First-principles data

With rSCAN, we obtain for GaAlBP₃ (P3m1) a formation energy of -0.34 eV per atom. With r²SCAN+D3(BJ), we obtain for Ba₃PtAu₂As₃ (R32) a formation energy of -1.10 eV per atom. With DFT-r2SCAN, we obtain for YTa₂Rh₃ (P4/mmm) a formation energy of -0.53 eV per atom. With DFT-HSE06, we obtain for Fe2GaC (C2/m) (remark: not the ground state) a formation energy of 0.40 eV per atom. With PET-OMat-S (machine-learned potential), we obtain for Y2CuAg (Amm2) a formation energy of -0.28 eV per atom. With RPA@PBEsol, we obtain for CoPdNi2 (P4/mmm) (remark: doubtful: it includes the strain energy of another functional's geometry) a formation energy of 0.00 eV per atom. With DFT-HSE06, we obtain for SrPdAuSi₂ (I-4m2) a formation energy of -0.64 eV per atom. With DFT (LDA), we obtain for Rb₃AsSe₄ (I-43m) a formation energy of -0.78 eV per atom. Calculations on RbK2TeH (P4/mmm) with MACE-MPA-0 (machine-learned potential) yield a formation energy of -0.71 eV per atom. Calculations on LuAgO (P4/nmm) with WC yield a formation energy of -2.06 eV per atom. With DFT-PBEsol, we obtain for WCu (Pmmn) a formation energy of 0.32 eV per atom. With SevenNet-l3i5+D3(BJ) (machine-learned potential), we obtain for BiGaO₂S (P4mm) a formation energy of -1.31 eV per atom.